| Compound | System | Method | Remark | O 1s core-level binding energy (CLBE, from the surface's pre-adsorption vacuum level, aligned to one measured peak) [eV] | O 1s CLS relative to the substrate component [eV] |
|---|---|---|---|---|---|
| OH-terminated α-cristobalite SiO$_{2}$(101) bearing 4.9 single Si–OH groups per square nanometer | surface O atom (bonded to H and Si, and to Hf of the adsorbate; level with the adsorbate-free surface's top heavy atom) beside the adsorbed product of the step O-HfCl3* + glycol → O-HfCl2(OCH2CH2OH)* + HCl (earlier: HfCl4 binds at O-H and loses Cl as HCl), surface concentration Γ = 0.61 nm⁻² | PBEsol ΔSCF on r2SCAN+rVV10 geometries | its lab check passed, but had no case like this; the product may have lower forms | 539.46 | 1.52 |
| amorphous HfO$_{2}$ with 6.7 OH groups/nm² | O atom (in ClMoO2; bonded to Mo) of the adsorbed product of the step O-H* + MoO2Cl2 → O-MoO2Cl* + HCl, surface concentration Γ = 0.84 nm⁻² | HSE06 ΔSCF on r2SCAN+rVV10 geometries | its lab check passed, but had no case like this; one small patch, and a learned potential made the glass; the product may have lower forms | 535.44 | 1.09 |
| amorphous Al2O3 with 7.2 OH per nm² | surface O atom (bonded to 2 Al, and to Al of the adsorbate; accepting an H bond from O; 1.3 Å below the adsorbate-free surface's top heavy atom) beside reacted Al(NMe2)3 (turned into C6H19AlN3 (with H from the slab, on Al and O)), coverage 0.90 per nm² | HSE06 ΔSCF on r2SCAN+rVV10 geometries | its lab check passed, but had no case like this; one small patch, and a learned potential made the glass; the surface is metastable, as it has a lower form; other products may be lower | 536.12 | 0.12 |